At the GGA-PBE level, Ni₂PtCoFe₂Pd₂ (No. 47) (1/1 superlattice) shows a mean nearest-neighbour (NN) distance of cobalt for a coordination number of 12 of 2.605 angstrom.
According to LDA, a two-dimensional (2D) nanosheet of GaInSSe (double layer, interlayer rotation 180°, S at the Se top site) (remark: doubtful) has a CBM depth below vacuum of 4.41 eV.
According to GGA-PBEsol, HgZnSSe (R3m) has a heat of formation of -0.43 eV atom⁻¹.
At the SCAN level, Zn₂HgCdS₂Se₂ (No. 156) (2/2 superlattice) shows a theoretical bandgap of 0.84 eV.
At the PBE+rVV10L level, TiCu₂Li₂S₄ (No. 8) (2/2 superlattice) shows a heat of formation of -1.00 eV atom⁻¹.
At the GGA-PBEsol level, VWN₂ (No. 51) (remark: doubtful: it includes the strain energy of another functional's geometry) shows a heat of formation of -0.86 eV atom⁻¹.
At the r²SCAN level, WMoTi₂C₂ (No. 156) (1/1 superlattice) (remark: doubtful: it includes the strain energy of another functional's geometry) shows a heat of formation of -0.54 eV atom⁻¹.
According to GGA-PBE, Pt₂Ru₂GeSi₃ (No. 6) has a density of states within about 0.4 eV of the Fermi energy of 0.240 states/eV per atom.
According to PBE+D3(BJ), a two-dimensional (2D) nanosheet of ZrSSe (double layer, interlayer rotation 180°, S at the Se top site) (remark: doubtful) has an ionization potential (IP) of 5.80 eV.
At the PET-OMat-S (machine-learned potential) level, VHfO₄ (No. 113) (2/2 superlattice) shows a cell volume per atom of 11.5 Å³/atom.
At the rVV10 level, TiGaAl2Sb4 (P-4m2) shows a cell volume per atom of 31.0 Å³/atom.
According to LDA, a two-dimensional (2D) nanosheet of PbSrPI (remark: doubtful) has a CBM depth below vacuum of 5.07 eV.
At the WC level, PdNiSTe (P3m1) shows a theoretical bandgap of 0.00 eV.
According to rev-vdW-DF2, a sheet of GeSb2STe3 (remark: doubtful) has a CBM depth below vacuum of 4.46 eV.
At the GGA-PBEsol level, NaLiMgGeO4 (C2/m) (2 + 2 superlattice) (remark: doubtful) shows a hole conductivity effective mass (directional harmonic mean) of 1.157 m0.
At the GLLB-SC level, Cd₂ZnMgSe₄ (No. 6) (1/1 superlattice) shows an electron effective mass of 0.14 m0.